Simulation summary

Compound	Space group	System	experiment	Method	Remark	Result
CsCrTe2	R3m	-	-	r²SCAN	-	hole mass (harmonic mean over directions) 0.691 m_e; largest spin moment on one atom 3.405 μB
rhombohedral MgAl2GeO6	R-3	-	-	PBEsol	-	volume 10.1 Å³/atom
orthorhombic HfIrPd	Cmcm	-	-	SevenNet-0 (machine-learned potential)	doubtful: it relaxed to a cell whose proportions differ from the given one's by over 8%	bulk modulus 182 GPa
tetragonal TiZrCN	P4/mmm	-	-	LDA	-	formation energy -1.55 eV/atom
VBr3	C2/m	spins ferromagnetic	VBr3 (R-3): formation enthalpy = -447.9 kJ/mol (298 K)	HSE06+D3(BJ)	-	formation energy -1.45 eV/atom
BiTeF	P3m1	-	-	r2SCAN+D3(BJ)	doubtful: two programs disagree under rev-vdW-DF2	lattice constant c 4.848 Å
monoclinic La3AsS3	P21/m	uniaxially strained by +1.6% along [001]	-	SCAN0	-	calculated band gap 1.74 eV
rhombohedral Rb5AgAs2	R-3m	-	-	HSE06	-	volume 37.0 Å³/atom
tetragonal Mg2CuAlSe4	I-42m	-	-	r²SCAN	-	formation energy -1.10 eV/atom
cubic Ti6PtIn	Pm-3	-	-	optB88-vdW	-	volume 16.8 Å³/atom
Pb3Ti2SnO9	Cm	-3% uniaxial strain along [001]	-	AM05	-	mean electron effective mass 1.27 m_e
trigonal In4Ga2Se5S	P3m1	at 2 GPa	-	GLLB-SC	-	hole mass (harmonic mean over directions) 0.235 m_e
triclinic BaAuF5	P-1	-	-	PBEsol	doubtful	hole mass (harmonic mean over directions) 1.041 m_e
orthorhombic Mn4GaSn	Cmmm	-	-	r²SCAN	doubtful	lattice constant b 10.06 Å
monoclinic Al4S3Se2Te	Cm	-	-	MVS	-	calculated band gap 0.00 eV
trigonal TaV2S4Se2	P3m1	-	-	SevenNet-l3i5 (machine-learned potential)	doubtful: it includes the strain energy of another functional's geometry	formation energy -0.80 eV/atom
orthorhombic ordered Sc0.625Ga0.375N	C222	-	-	DD-RSH-CAM	-	calculated band gap 2.35 eV
trigonal BaHfAs2O8	P-3m1	-	-	AM05	-	hole mass (harmonic mean over directions) 1.868 m_e
trigonal TiTaNbMo6	P312	(0001) plane strained biaxially by +1.5%, remaining dimensions unchanged	-	PBEsol	-	density of states within about 0.2 eV of the Fermi level 0.746 states/eV per atom; energy relative to the unstrained cell 10.44 meV/atom; mean in-plane stress, positive in tension 7.379 GPa
HTT La2NiO4	-	[100]–[001] shear strain: +5.4%	-	MACE-MPA-0 (machine-learned potential)	not the ground state	energy relative to the unstrained cell 8.998 meV/atom; shear stress 3.910 GPa
Ba2UMnO6	Fm-3m	-	-	SOGGA11	-	formation energy -2.29 eV/atom
CePd2Al3In5	Cm	-1.5% biaxial strain in the (100) plane	-	HSE06	-	net magnetic moment 0.09 μB/atom
CO2-I	-	uniaxially strained by -1.5% along [110]	-	r2SCAN+rVV10	-	hole mass (harmonic mean over directions) 5.122 m_e
trigonal Ni2PtAl3	P3m1	(10-10) plane strained biaxially by +1%, remaining dimensions unchanged	-	PBEsol+DMFT	-	largest lasting moment of a d shell in the paramagnet 0.104 μB; largest instantaneous moment of a d shell 0.985 μB; mass enhancement of the quasiparticles 1.228
monoclinic Ba2CaMgCd2Sb2As2	Cm	-	-	HSE06	-	calculated smallest direct gap 1.160 eV
orthorhombic AtIBr2	Cmc21	at 4 GPa	-	SOGGA11-X	-	calculated smallest direct gap 2.608 eV
cubic RuPtCuAl	F-43m	-	-	MACE-MPA-0 (machine-learned potential)	-	lowest optical phonon at the zone centre (negative if imaginary) 123.9 cm⁻¹
TiTaNiGe5	P4/mmm	-	-	PBEsol	-	formation energy -0.06 eV/atom
rhombohedral CoRu	R-3m	at 9 GPa	-	r²SCAN	-	volume 11.6 Å³/atom
tetragonal Zr3ZnIn2	P4/mmm	-	-	PBEsol	-	density of states within about 0.2 eV of the Fermi level 0.723 states/eV per atom; shear modulus (Hill average) 51.19 GPa; Young's modulus (Hill average) 132.4 GPa; elastic constant C11 159.4 GPa; elastic constant C12 73.77 GPa; elastic constant C13 85.49 GPa
orthorhombic PbZn2SnSe4	Pmmm	keeping the PbZn2SnS4 lattice	-	PBEsol	-	density of states within about 0.2 eV of the Fermi level 0.213 states/eV per atom
orthorhombic Cd2Sn2STe3	Pmmm	-	-	r²SCAN	-	density 6.465 g/cm³; mean distance to the nearest neighbour 2.965 Å; lattice constant a 4.259 Å; lattice constant b 6.177 Å; lattice constant c 8.563 Å; mean distance from the Cd site to its 6 nearest neighbours 3.043 Å